First-principles data

With r2SCAN+rVV10, we obtain for a-H-C-N-Si (23 at.% C, 18 at.% N and 17 at.% Si, balance H, 2.080 g/cc) (remark: a learned potential made the glass; this method failed its lab check; its conductivities tend to be low) an Allen–Feldman κ at 600 K of 1.04 W m-1 K-1.

With r2SCAN+rVV10, we obtain for a-Hf0.5W0.27Ba0.23O2.04 (remark: a learned potential made the glass; this method failed its lab check; its conductivities tend to be low) an Allen–Feldman κ at 100 K of 0.300 W m-1 K-1, an Allen–Feldman κ at 150 K of 0.380 W m-1 K-1, an Allen–Feldman κ at 200 K of 0.439 W m-1 K-1, an Allen–Feldman κ at 250 K of 0.483 W m-1 K-1, an Allen–Feldman κ at 400 K of 0.556 W m-1 K-1 and an Allen–Feldman κ at 500 K of 0.580 W m-1 K-1.

With r2SCAN+rVV10, we obtain for a-Si0.52Al0.2Na0.16B0.12O1.6 (remark: a learned potential made the glass; this method failed its lab check; its conductivities tend to be low) an Allen–Feldman κ at 100 K of 0.408 W m-1 K-1, an Allen–Feldman κ at 150 K of 0.559 W m-1 K-1, an Allen–Feldman κ at 200 K of 0.663 W m-1 K-1, an Allen–Feldman κ at 250 K of 0.737 W m-1 K-1, an Allen–Feldman κ at 400 K of 0.869 W m-1 K-1 and an Allen–Feldman κ at 500 K of 0.917 W m-1 K-1.

With r2SCAN+rVV10, we obtain for amorphous Sb19Ge12Se41Te28 (remark: a learned potential made the glass; this method failed its lab check; its conductivities tend to be low) an Allen–Feldman κ at 100 K of 0.123 W m-1 K-1, an Allen–Feldman κ at 150 K of 0.129 W m-1 K-1, an Allen–Feldman κ at 200 K of 0.131 W m-1 K-1, an Allen–Feldman κ at 250 K of 0.132 W m-1 K-1, an Allen–Feldman κ at 400 K of 0.133 W m-1 K-1 and an Allen–Feldman κ at 500 K of 0.133 W m-1 K-1.

Calculations on a-Ge0.45Sb0.17Te0.1Se0.28 with r2SCAN+rVV10 (remark: a learned potential made the glass; this method failed its lab check; its conductivities tend to be low) yield an Allen–Feldman κ at 100 K of 0.164 W m-1 K-1, an Allen–Feldman κ at 150 K of 0.174 W m-1 K-1, an Allen–Feldman κ at 200 K of 0.178 W m-1 K-1, an Allen–Feldman κ at 250 K of 0.180 W m-1 K-1, an Allen–Feldman κ at 400 K of 0.182 W m-1 K-1 and an Allen–Feldman κ at 500 K of 0.183 W m-1 K-1.

Calculations on a-Sb–Se (10 at.% Sb and 90 at.% Se) with r2SCAN+rVV10 (remark: a learned potential made the glass; this method failed its lab check; its conductivities tend to be low) yield an Allen–Feldman κ at 600 K of 0.132 W m-1 K-1.

With r2SCAN+rVV10, we obtain for a-Ti0.6Zr0.25Al0.15O1.925 (remark: a learned potential made the glass; this method failed its lab check; its conductivities tend to be low) an Allen–Feldman κ at 100 K of 0.502 W m-1 K-1, an Allen–Feldman κ at 150 K of 0.748 W m-1 K-1, an Allen–Feldman κ at 200 K of 0.931 W m-1 K-1, an Allen–Feldman κ at 250 K of 1.06 W m-1 K-1, an Allen–Feldman κ at 400 K of 1.28 W m-1 K-1 and an Allen–Feldman κ at 500 K of 1.35 W m-1 K-1.

Calculations on a-Ga0.3Ge0.1Te0.44Se0.16 with r2SCAN+rVV10 (remark: a learned potential made the glass; this method failed its lab check; its conductivities tend to be low) yield an Allen–Feldman κ at 100 K of 0.148 W m-1 K-1, an Allen–Feldman κ at 150 K of 0.156 W m-1 K-1, an Allen–Feldman κ at 200 K of 0.160 W m-1 K-1, an Allen–Feldman κ at 250 K of 0.162 W m-1 K-1, an Allen–Feldman κ at 400 K of 0.164 W m-1 K-1 and an Allen–Feldman κ at 500 K of 0.164 W m-1 K-1.

Calculations on a-Si–N (76 at.% Si and 24 at.% N, 2.615 g/cc) with r2SCAN+rVV10 (remark: a learned potential made the glass; this method failed its lab check; its conductivities tend to be low) yield an Allen–Feldman κ at 100 K of 0.431 W m-1 K-1, an Allen–Feldman κ at 150 K of 0.603 W m-1 K-1, an Allen–Feldman κ at 200 K of 0.710 W m-1 K-1, an Allen–Feldman κ at 250 K of 0.777 W m-1 K-1, an Allen–Feldman κ at 400 K of 0.871 W m-1 K-1 and an Allen–Feldman κ at 500 K of 0.897 W m-1 K-1.

With r2SCAN+rVV10, we obtain for a-La0.72Al0.28O1.5 (remark: a learned potential made the glass; this method failed its lab check; its conductivities tend to be low) an Allen–Feldman κ at 100 K of 0.413 W m-1 K-1, an Allen–Feldman κ at 150 K of 0.547 W m-1 K-1, an Allen–Feldman κ at 200 K of 0.634 W m-1 K-1, an Allen–Feldman κ at 250 K of 0.692 W m-1 K-1, an Allen–Feldman κ at 400 K of 0.775 W m-1 K-1 and an Allen–Feldman κ at 500 K of 0.800 W m-1 K-1.

Calculations on a-Al0.7Si0.3O1.65 with r2SCAN+rVV10 (remark: a learned potential made the glass; this method failed its lab check; its conductivities tend to be low) yield an Allen–Feldman κ at 600 K of 1.54 W m-1 K-1.

Calculations on amorphous 56.5Al2O3·38.7MgO·4.8La2O3 with r2SCAN+rVV10 (remark: a learned potential made the glass; this method failed its lab check; its conductivities tend to be low) yield an Allen–Feldman κ at 100 K of 0.520 W m-1 K-1, an Allen–Feldman κ at 150 K of 0.820 W m-1 K-1, an Allen–Feldman κ at 200 K of 1.05 W m-1 K-1, an Allen–Feldman κ at 250 K of 1.21 W m-1 K-1, an Allen–Feldman κ at 400 K of 1.49 W m-1 K-1 and an Allen–Feldman κ at 500 K of 1.57 W m-1 K-1.

With r2SCAN+rVV10, we obtain for a-Si0.33As0.09Te0.58 (remark: a learned potential made the glass; this method failed its lab check; its conductivities tend to be low) an Allen–Feldman κ at 600 K of 0.124 W m-1 K-1.

Calculations on a-Si0.63P0.25Y0.12O2.065 with r2SCAN+rVV10 (remark: a learned potential made the glass; this method failed its lab check; its conductivities tend to be low) yield an Allen–Feldman κ at 100 K of 0.405 W m-1 K-1, an Allen–Feldman κ at 150 K of 0.544 W m-1 K-1, an Allen–Feldman κ at 200 K of 0.638 W m-1 K-1, an Allen–Feldman κ at 250 K of 0.707 W m-1 K-1, an Allen–Feldman κ at 400 K of 0.832 W m-1 K-1 and an Allen–Feldman κ at 500 K of 0.879 W m-1 K-1.

With r2SCAN+rVV10, we obtain for a-In0.57Ga0.33Si0.1O1.55 (remark: a learned potential made the glass; this method failed its lab check; its conductivities tend to be low) an Allen–Feldman κ at 600 K of 0.813 W m-1 K-1.

With r2SCAN+rVV10, we obtain for a-Ga0.3Ge0.39Se0.31 (remark: a learned potential made the glass; this method failed its lab check; its conductivities tend to be low) an Allen–Feldman κ at 600 K of 0.313 W m-1 K-1.